With DFT (r2SCAN), we obtain for ScHfRuCu (No. 99) a Vzz at the Sc nucleus of -0.58 ×10²¹ V/m², a scandium electric field gradient (EFG) asymmetry parameter of 0.00, a magnitude of e²qQ/h at the Sc site of 3.08 MHz, a Sc NQR frequency ν_NQR (highest line) of 0.661 MHz, a Vzz at the Hf nucleus of 4.79 ×10²¹ V/m² and a hafnium electric field gradient (EFG) asymmetry parameter of 0.00.
With DFT (r2SCAN), we obtain for zirconium phosphate sulfate (No. 9) a Vzz at the S nucleus of -0.97 ×10²¹ V/m², a sulfur electric field gradient (EFG) asymmetry parameter of 0.66, a magnitude of e²qQ/h at the S site of 1.63 MHz and a S NQR frequency ν_NQR (highest line) of 0.871 MHz.
Calculations on CdGaAsS (No. 160) with DFT (r2SCAN) yield a Vzz at the Cd nucleus of -6.66 ×10²¹ V/m², a cadmium electric field gradient (EFG) asymmetry parameter of 0.00, a Vzz at the Ga nucleus of 3.56 ×10²¹ V/m², a gallium electric field gradient (EFG) asymmetry parameter of 0.00, a magnitude of e²qQ/h at the Ga site of 14.7 MHz and a Ga NQR frequency ν_NQR (highest line) of 7.36 MHz.
With r2SCAN+U, we obtain for Na2NiCl2F2 (C2/m) a Vzz at the Na nucleus of 0.69 ×10²¹ V/m², a sodium electric field gradient (EFG) asymmetry parameter of 0.47, a magnitude of e²qQ/h at the Na site of 1.74 MHz, a Na NQR frequency ν_NQR (highest line) of 0.903 MHz, a Vzz at the Ni nucleus of -7.92 ×10²¹ V/m² and a nickel electric field gradient (EFG) asymmetry parameter of 0.03.
With r2SCAN+U, we obtain for LiCuNiF6 (P42nm) a Vzz at the Li nucleus of 0.042 ×10²¹ V/m², a lithium electric field gradient (EFG) asymmetry parameter of 0.76, a magnitude of e²qQ/h at the Li site of 0.041 MHz, a Li NQR frequency ν_NQR (highest line) of 0.022 MHz, a Vzz at the Cu nucleus of 0.48 ×10²¹ V/m² and a copper electric field gradient (EFG) asymmetry parameter of 0.81.
Calculations on IrSbTe (No. 14) with DFT (r2SCAN) yield a Vzz at the Sb nucleus of 34.1 ×10²¹ V/m², an antimony electric field gradient (EFG) asymmetry parameter of 0.10, a magnitude of e²qQ/h at the Sb site of 448 MHz, a Sb NQR frequency ν_NQR (highest line) of 134 MHz, a Vzz at the Te nucleus of -12.1 ×10²¹ V/m² and a tellurium electric field gradient (EFG) asymmetry parameter of 0.60.
With r2SCAN+U, we obtain for Ca₂TiWO₆ (No. 14) a Vzz at the Ca nucleus of -1.95 ×10²¹ V/m², a calcium electric field gradient (EFG) asymmetry parameter of 0.20, a magnitude of e²qQ/h at the Ca site of 1.93 MHz, a Ca NQR frequency ν_NQR (highest line) of 0.411 MHz, a Vzz at the Ti nucleus of -3.08 ×10²¹ V/m² and a titanium electric field gradient (EFG) asymmetry parameter of 0.46.
With DFT (r2SCAN), we obtain for CaLaNi₂Ga₄ (No. 38) a Vzz at the Ca nucleus of -2.46 ×10²¹ V/m², a calcium electric field gradient (EFG) asymmetry parameter of 0.93, a magnitude of e²qQ/h at the Ca site of 2.43 MHz, a Ca NQR frequency ν_NQR (highest line) of 0.472 MHz, a Vzz at the La nucleus of 12.3 ×10²¹ V/m² and a lanthanum electric field gradient (EFG) asymmetry parameter of 0.80.